Simulation summary

r2SCAN molecular dynamics gives the recoil ejection of AlF from the surface of rearranged form of amorphous Al2O3 with F, then modified (O replaced by 2 F: 0.9 per nm²) (kick along the outward normal to the group AlF as a whole with ligands that it shared with its neighbours, which has 3 Al-O, 1 Al-F and 1 F-Al bonds to the surface and whose Al lies 3.95 Å below the highest atom, 1.11 nm² cell at 0 K, one trajectory after a recoil of 27.5 eV) (remark: a learned potential made the glass) a mag. moment on the AlF (atomic spheres, 56.03 fs) of 0.36 μ_B, a mag. moment on the AlF (atomic spheres, 69.13 fs) of 0.30 μ_B, a mag. moment on the AlF (atomic spheres, 82.38 fs) of 0.25 μ_B, a mag. moment on the AlF (atomic spheres, 97.37 fs) of 0.19 μ_B and a mag. moment on the AlF (atomic spheres, 114.3 fs) of 0.13 μ_B.